Compound; Symmetry; System; Functional; Remark; Result; experiment
a-InGaZnO (In:Ga:Zn = 1:3:2); -; "O atom (bonded to 1 In and 2 Ga; 2.96 Å from the defect) at an O vacancy holding two H (charge +2; as one H on metal and a hydroxyl; the missing O was bonded to 1 In, 1 Ga and 2 Zn; nearest metals Ga at 1.7 Å, Zn at 2.1 Å, Zn at 2.3 Å, In at 2.8 Å and Ga at 3.5 Å)"; r²SCAN; "not checked against measurements; a learned potential made the glass; without the cell's charged background, about 0.2 eV higher per unit of positive charge; with the core hole its sign may differ"; "initial-state O 1s binding-energy shift (relative to its element's mean in the defect-free film) 0.23 eV; initial-state O 1s binding-energy shift (relative to the same atom without the defect) 0.15 eV"; -
reconstructed, initially bare β-Ga2O3(010) surface with 10.2 HCl/nm² adsorbed; -; reaction HCl(g) → HCl(surface, split or whole), surface unit cell of 1.37 nm²; HSE06//r2SCAN+rVV10; "not checked against measurements; a rebuilt layer, which a real surface needn't reach"; "mean reaction energy (from zero up to this coverage) -1.27 eV; mean reaction energy (from 7.3 per nm² up to this coverage) -0.31 eV"; -
MgCuSn; F-43m; -; r²SCAN; -; lattice constant a 6.178 Å; a = 6.262 Å (MgAgAs type)
amorphous In-Zn mixed oxide with a molar In-to-Zn ratio of 1:3; -; "O atom (bonded to 3 In and 1 Zn; 2.71 Å from the defect) at interstitial H (charge -1; as H on metal; nearest metals Zn at 1.6 Å, Zn at 1.7 Å, In at 2.7 Å, Zn at 2.7 Å and In at 2.8 Å)"; LAK on r2SCAN geometries; "such values missed their lab check; a learned potential made the glass; usually not the lowest form at this charge"; quadrupole coupling C_Q of ¹⁷O 2.65 MHz; -
gaseous CHI2; -; name: diiodomethyl radical; ωB97X-D3(BJ); -; zero-point energy 0.369 eV; -
otherwise H-covered Si0.5Ge0.5(001)-2×1; -; "band of the rock of SiH3 bonded to Si (mixed with the motion of the slab's own bonds; 4 modes per cell) at the reacting site after the step Si2H6(g) → SiH3* + SiH3* (at the two atoms of one dimer (bare Si and bare Si)), 2.5 nm² cell"; r2SCAN+rVV10; the product may have lower forms; "harmonic wavenumber (intensity-weighted mean) 516 cm-1; harmonic wavenumber with D in place of H 409 cm-1"; -
cubic cobalt silicide CoSi2; Fm-3m; C1 fluorite lattice, compression ∥ [110], all other σ_ij = 0; r²SCAN; -; lowest phonon frequency (over a small supercell's wavevectors without the translations, negative if imaginary, at 4% compressive strain) 2.41 THz; -
bare α-Al2O3(0001); -; "surface Al atom (bonded to 3 O, and to Br of the adsorbate; 0.4 Å above the adsorbate-free surface's top heavy atom; one of 3 alike) beside reacted SiBr4 (split into Br3Si (on Al and O) and Br (on Al)), coverage 0.73 per nm²"; r2SCAN ΔSCF on r2SCAN+rVV10 geometries; "its lab check passed, but had no case like this; its calibration, in a metal, may not carry over; other products may be lower"; core-level Al 2p3/2 binding energy (from the vacuum level of the adsorbate-free surface, calibrated to one measured line) 79.21 eV; -
cuprite Cu2O; -; Cr interstitial defect (Cr_i); r2SCAN with HSE06 band edges; "a lower state may be missing; the guest may have taken a host atom's site; such peaks were too low in GaN"; emission peak if radiative (hole capture at charge 0) 1.08 eV; -
antimony–rhenium neutral-atom pair in isolation; -; lowest-energy state found, classical scattering from the repulsive branch, as a function of c.m. collision energy; scalar-relativistic ωB97M-V; not checked against measurements; "momentum-transfer cross section (at 100 eV) 5.71 Å²; momentum-transfer cross section (at 300 eV) 3.68 Å²; momentum-transfer cross section (at 1000 eV) 2.11 Å²; momentum-transfer cross section (at 3000 eV) 1.19 Å²"; -
amorphous InGaZnO4 (cooled at 270 K/ps); -; "O atom (bonded to 3 In; 2.09 Å from the defect) at an O vacancy holding two H (charge +2; as one H on metal and a hydroxyl; the missing O was bonded to 1 In, 1 Ga and 2 Zn; nearest metals Ga at 1.8 Å, Zn at 2.1 Å, In at 2.3 Å, Zn at 2.5 Å and Zn at 3.3 Å)"; HSE06 on r2SCAN geometries; "such values missed their lab check; a learned potential made the glass"; quadrupole coupling C_Q of ¹⁷O 4.69 MHz; -
4H-SiC; -; Cu interstitial defect (Cu_i), at the chemical-potential limit giving the lowest formation energy, Δμ(Cu) = 0 eV (elemental reference); r2SCAN with HSE06 band edges; "a lower state may be missing; not checked against measurements"; "formation energy with Fermi level at valence band top (charge +1) 3.21 eV; formation energy with Fermi level at valence band top (charge -1) 10.12 eV; formation energy with Fermi level in mid gap 4.78 eV"; -
HfF4(100); -; reaction Hf* + F* + Sn(acac)2(g) → Hf(acac)* + SnF(acac)(g) at a top Hf atom (originally bonded to 6 F), 1.52 nm² cell; ωB97M-V//r2SCAN+rVV10; not checked against measurements; reaction energy of the ligand's uptake -1.50 eV; -
clean Cu(100); -; ordered monolayer of the carboxylic acid C13H26O2 (R-COOH → RCOO* + ½ H2, R = dodecyl), packing density 4.51 molecules/nm², 2 per supercell; rev-vdW-DF2; "this kind of calculation missed its lab check; such tilts were far too large"; mean tilt of the tails from the surface normal 35 degrees; -
F⁻ attack on a Si(OH)F2-OSiH3 cluster representing SiO2 with Si–O bond rupture in aqueous medium; -; 1 further explicit water, etchant at 1 mol/L, associative path; PBE0-D3(BJ)/SMD//B3LYP-D4; "this method missed its lab check; with so few waters the separated reactants lie too high, so the etchant seems too reactive"; "Gibbs energy barrier at 25 °C (largest rise from the reactants or any minimum reached first) 73.6 kJ/mol; log10 of the Eyring rate per bond in s⁻¹ (25 °C, 1 mol/L of etchant) -0.1"; -
the gas-phase dissociative ionization e⁻ + CF2=CFCH=CH2 → C2F3⁺ + C2H3 + 2 e⁻; -; parent molecule: 1,1,2-trifluoro-1,3-butadiene; CCSD(T)//ωB97X-D3(BJ); a ground state's spin is unsure; thermochemical threshold energy at 0 K 15.43 eV; -